DFT results

We ran B2GP-PLYP-D3(BJ)//ωB97X-D3(BJ) on the gas-phase dissociation SnH2(py) → SnH2 + pyridine (py: pyridine) (remark: not checked against measurements) and found that its 0 K bond dissociation energy is 0.99 eV.

When a vacuum-separated Hf0.5Zr0.5O2 (010) slab containing 6 cation planes and constructed from the non-centrosymmetric orthorhombic structure (space group Pca2_1) (P ∥ c, alternating Hf/Zr planes, 1 NH3(ads)/27 Å² on each face) is calculated with LDA on r2SCAN+rVV10 geometries (remark: not checked against measurements), the γ_surf (mean of both faces, relative to the crystal and free NH3 at 0 K) is 0.9 J/m^2, the relative energy ΔE taking the bulk m-phase (P21/c) and isolated NH3 at 0 K as zero is 286.4 meV per cation, the total energy of the corresponding bulk phase relative to the bulk m-phase (P21/c) is 43.3 meV per cation and the integral adsorption energy per NH3, starting from the uncovered film (negative for exothermic uptake) is -1.898 eV.

We ran r2SCAN+rVV10 on aniline adsorbed on clean Cu(100) surface (supercell area of 1.01 nm²) and found that its change in surface dipole moment per simulation cell upon adsorption (positive when its positive end faces outward) is 0.77 e Å, its adsorption-induced change in work function, ΔW is -1.41 eV, its ZPE correction to the adsorption energy is -0.03 eV and its harmonic ΔS of adsorption at 250 °C and 1 bar is -182 J/(mol K).

When Mo(NH)(CO)2* decomposition to MoN(CO)2* + H* over Mo/N-terminated β-Mo2N(001) is calculated with rev-vdW-DF2 (remark: this method puts whole depositions too far uphill), the energy change of the surface reaction, each species adsorbed on its own is 0.01 eV.

We ran CCSD(T)//ωB97X-D3(BJ) on the gas-phase dissociation AlH2(OiPr) → AlH(OiPr) + H (remark: not checked against measurements) and found that its 0 K bond dissociation energy is 3.60 eV.

When a free pair of neutral yttrium and rhodium atoms (for the lowest-energy unrestricted determinant found) is calculated with scalar-relativistic Hartree-Fock (remark: unlike r2SCAN's), the 2M_S at R = 0.35 Å is 2, the 2M_S at R = 0.4 Å is 0.00, the 2M_S at R = 0.45 Å is 4 and the 2M_S at R = 0.7 Å is 0.00.

We ran r2SCAN ΔSCF on r2SCAN+rVV10 geometries on an O atom (bonded to H and C, and to Ga of the surface) of intact adsorbed MeOH on bare GaAs(110) surface (θ = 0.74 nm⁻²) (remark: its lab check passed, but had no case like this) and found that its BE(O 1s) relative to E_vac of the surface prior to adsorption (single-line experimental calibration) is 538.57 eV.

We ran B2GP-PLYP-D3(BJ)//ωB97X-D3(BJ) on the gas-phase dissociative ionization e⁻ + GeMe3(NH2) → GeMe2(NH2)⁺ + CH3 + 2 e⁻ (remark: not checked against measurements) and found that its thermodynamic energy threshold E_thr at 0 K is 9.19 eV.

We ran rev-vdW-DF2 on the band of the N-H stretch of weakly hydrogen-bonded NH bonded to two Si (2 modes per cell) at the reacting site before the step N-H* + Si(nPr)Cl3 → N-Si(nPr)Cl2* + HCl on β-Si3N4(0001) with 6.0 NH2 and 6.0 NH per nm² (1.5 nm² cell) (remark: not checked against measurements) and found that its infrared intensity I⊥ (per cell, field perpendicular to the surface plane) is 25 km/mol.

We ran harmonic transition-state theory on rev-vdW-DF2 on the dissociation of SiH3OC(CH3)(CHC(CH3)(O))* into acac* and SiH3* on Si-terminated NiSi2(111) (acac: acetylacetonate) (remark: this method missed its lab check on barriers; a lower, chelated state may have been missed) and found that its 200 °C forward rate constant, log10(k/s⁻¹) is 4.3, its 300 °C forward rate constant, log10(k/s⁻¹) is 5.9 and its 400 °C forward rate constant, log10(k/s⁻¹) is 7.1.

We ran rev-vdW-DF2 on the reaction BO* → B* + O* on Si-terminated C54-TiSi2(111) (remark: not checked against measurements; the surface itself rearranges) and found that its energy change of the surface reaction, each species adsorbed on its own is -0.36 eV.

When gaseous Cu(NH2)(acac) (name: (acetylacetonato)(amido)copper) is calculated with r2SCAN-D4//ωB97X-D3(BJ) (remark: not checked against measurements; the double hybrid and the other functionals disagree), the EA (vertical) is 0.66 eV, the adiabatic electron affinity is 1.23 eV and the anion vertical electron detachment energy (VEDE) is 2.19 eV.

We ran PBEsol on r2SCAN+rVV10 geometries on anatase TiO2 with 1 Be_Ti + 1 Be_i per 16 f.u. (energetically preferred among sampled configurations, mechanically free, P1 structure, axes a ≤ b of the anatase parent cell) (remark: not checked against measurements) and found that its average Born effective charge of O along the a axis is -2.89 e, its avg. O Born effective charge (BEC, bb component) is -3.10 e and its site-averaged BEC of O along c is -2.70 e.

When a rearranged form of fluorinated monoclinic ZrO2(-111), with F, after replacing 4.5 O per nm² by 2 F each (1.33 nm² cell) is calculated with r2SCAN+rVV10 (remark: a rebuilt layer, which a real surface needn't reach), the back-bond scission count per cell is 10.

When the Al interstitial (Al_i) in gallium phosphide is calculated with HSE (remark: the guest may have taken a host atom's site), the Al–P nearest-neighbour bond length for charge +1 is 2.31 Å.

When gaseous GeH(CF3)⁺ (doublet, cation of: hydrido(trifluoromethyl)germanium) is calculated with ωB97X-D3(BJ), the Ge-H internuclear distance is 1.555 Å, the Ge-C internuclear distance is 2.092 Å and the C–Ge–H angle is 113 °.

We ran r2SCAN+rVV10 on the reaction [C5H14NSi]* + HfCp2Cl2 → Cl* + [C5H14NSi]Hf(C5H5)2Cl* (HfCp2Cl2 = dichlorobis(cyclopentadienyl)hafnium) at a full inhibitor layer of (dimethylamino)trimethylsilane (bound by SiMe3(NMe2) → SiC5H14N* + ½ H2; 1.9 per nm²) on clean Ru(0001) surface (supercell area of 1.57 nm²) (remark: not checked against measurements) and found that its E(adsorbed products) − E(separated reactants) is 0.03 eV.

When As on Si's site next to P on Si's site in α-quartz SiO2 [P3221] (charge -1, spin 1/2, about C1 symmetry) is calculated with r2SCAN on HSE06 geometries (remark: this charge is never the stable one), the total spin population on the As atoms is 0.67 electrons, the total spin population on the O atoms is 0.30 electrons, the total spin population on the P atoms is 0.01 electrons and the total spin population on the Si atoms is 0.02 electrons.

When a Zn atom (bonded to 4 O; 3.64 Å from the defect) at interstitial H (charge -1; as H on metal; nearest metals Zn at 1.7 Å, In at 2.0 Å, Zn at 3.0 Å, In at 3.0 Å and Zn at 3.5 Å) in amorphous In-Ga-Zn-O (In:Ga:Zn = 2:1:3) is calculated with r²SCAN (remark: such values missed their lab check; a learned potential made the glass; usually not the lowest form at this charge), the C_Q(⁶⁷Zn) is -27.4 MHz and the quadrupolar asymmetry parameter ηQ is 0.65.

When In⁻ formation from gaseous In(OH2) by electron attachment with loss of neutral H2O is calculated with r2SCAN-D4//ωB97X-D3(BJ) (remark: not checked against measurements; an atom's spin-orbit lowering may be too small), the thermodynamic energy threshold E_thr at 0 K is -0.29 eV.

We ran r2SCAN-D4/SMD//B3LYP-D4 on the attack of aqueous F⁻, accompanied by NH4⁺, on SiO2 (modeled by the Si(OSiH3)3-OH cluster) with rupture of the Si–O bond (3 additional explicit water molecules, 1 M preassociated etchant, alternative associative pathway, not the lowest path found) (remark: this method missed its lab check) and found that its free energy of activation ΔG_act (25 °C, max. rise from reactants or any prior minimum) is 73.1 kJ/mol.

We ran HSE on an Al atom (bonded to 6 O at 1.86 to 1.99 Å; 1.7 Å into the amorphous Al2O3 from the interface at the Ga face (0001) of GaN) in a stack of Al2O3 on GaN(0001) (remark: one small model of the interface; the glass has partly ordered) and found that its IAO partial charge on Al in the ground state is 1.29 e.

When the polar Pca2₁ phase of Hf0.5Zr0.5O2 with 6.25 cat.% Sb and compensating vacancies on 1.56% of O sites (zero external stress, one special quasi-random Hf15Zr15Sb2O63 cell, domain-wall-free switching with interchange of the spacer and polar layers) is calculated with HSE06 on r2SCAN+rVV10 geometries (remark: another path to the same state is lower), the calculated energy gap (at the transition state) is 3.2 eV.

When the gas-phase reaction Co(MeCp)(C2H4)2 + H2 → CoH(C2H4)2 + MeCpH is calculated with transition-state theory on ωB97M(2)//PBE0-D3(BJ) (remark: not checked against measurements; the saddle lies below the separated products; far from the other functionals; a ground state's spin is unsure; the products need a change of spin; a lower saddle may have been missed; oxidative addition wasn't searched), the log10 of the pseudo-first-order rate coefficient (s⁻¹) at 200 °C under 100 Pa of the co-reactant is -27.7, the log10 of the pseudo-first-order rate coefficient (s⁻¹) at 300 °C under 100 Pa of the co-reactant is -22.0 and the log10 of the pseudo-first-order rate coefficient (s⁻¹) at 400 °C under 100 Pa of the co-reactant is -17.9.

We ran LDA + Landauer transport on NiAl (CsCl structure) Σ3 (112)[1-10] STGB containing Mn substituted for Al (areal solute density 4.98 atoms/nm²) (remark: the same calculation in r2SCAN missed its lab check on pure metals' clean boundaries; what a magnetic solute adds depends strongly on the functional; may not be converged) and found that its spin-up channel area-specific resistance is 0.802 fΩ m² and its spin-down areal resistance is 1.53 fΩ m².

When the reaction Hf(NEtMe)4 → HfC12H32N4(H)* (in which the surface's O-H bond parts, with what it took from the surface in brackets; Hf(NEtMe)4 = tetrakis(ethylmethylamido)hafnium) at a full inhibitor layer of bis(dimethylamino)dimethylsilane (bound by SiMe2(NMe2)2 + H* → SiC4H12N* + C2H7N; 1.7 per nm²) on non-crystalline HfO2 with 6.7 surface OH groups per square nanometer (supercell area of 1.19 nm²) is calculated with r2SCAN+rVV10 (remark: one patch of a glass that a learned potential made), the reacting N···H separation at the transition state is 1.32 Å, the reacting O···H separation at the transition state is 1.21 Å and the reacting Hf···O separation at the transition state is 4.48 Å.

We ran rev-vdW-DF2 on the reaction IrH(PF3)4(g) + 1/2 Si2Cl6(g) + H2(g) → IrSi(s) + 4 PF3(g) + 3 HCl(g) (remark: this method missed its lab check, putting depositions too far uphill) and found that its electronic reaction energy ΔEr is 2.85 eV, its thermodynamic driving force as ΔG of reaction at 200 °C, each gas at 1 bar is -0.78 eV, its thermodynamic driving force as ΔG of reaction at 300 °C, each gas at 1 bar is -1.47 eV and its thermodynamic driving force as ΔG of reaction at 400 °C, each gas at 1 bar is -2.15 eV.

We ran RPBE on r2SCAN+rVV10 geometries on an isolated Mg atom on unsupported graphene with a carbon divacancy (remark: the same calculation in r2SCAN+rVV10 missed its lab check) and found that its binding energy at the global-minimum site with respect to the free atom, positive if bound is 0.47 eV, its saddle-point energy for permeation relative to the free atom is -0.15 eV, its lowest-energy-site energy with respect to an adatom on the pristine monolayer is -0.52 eV and its energy difference between the penetration transition state and an adatom on the pristine sheet, positive if the transition state is higher is -0.20 eV.

When Pb on the C site (Pb_C) in 4H-silicon carbide (4H structure, h site of the C sublattice, 1 × 10^20 charge-neutral defects per cm³) is calculated with r2SCAN + T-matrix and Boltzmann transport (remark: this method missed its lab check), the lattice thermal conductivity perpendicular to the c axis at 300 K is 126 W/(m K) and the phonon thermal conductivity parallel to the c-axis at T = 300 K is 114 W/(m K).

We ran PBE0-D3(BJ) on gaseous Al(N(CH3)2)F2 and found that its molecular dipole moment is 2.40 D, its highest occupied molecular orbital (HOMO) level is -6.84 eV, its calculated energy gap between the HOMO and LUMO is 5.92 eV, its vibrational zero-point energy is 230.7 kJ/mol and its Sm° (T = 298 K) is 358 J/(mol K).

When a Zn atom (bonded to 5 O; 3.51 Å from the defect) at interstitial H (charge -1; as H on metal; nearest metals In at 1.9 Å, Zn at 1.9 Å, Zn at 3.0 Å, In at 3.1 Å and In at 3.3 Å) in amorphous In-Ga-Zn oxide (In:Ga:Zn = 5:1:6) is calculated with LAK on r2SCAN geometries (remark: such values missed their lab check; a learned potential made the glass; usually not the lowest form at this charge), the C_Q(⁶⁷Zn) is 23.6 MHz.

We ran GGA-PBEsol on a 2-atom Al cluster on Rh(111) (lowest form found, unreacted with the surface) (remark: the same calculation in r2SCAN+rVV10 missed its lab check) and found that its binding energy per atom relative to isolated adatoms (positive = bound) is 0.03 eV, its reaction energy for cluster(N) → cluster(N−1) + isolated adatom, all adsorbed is 0.07 eV, its excess energy per atom relative to the bulk metal is -0.98 eV and its per-atom atomisation energy of the adsorbed cluster into gas-phase atoms, leaving the clean slab is 4.79 eV.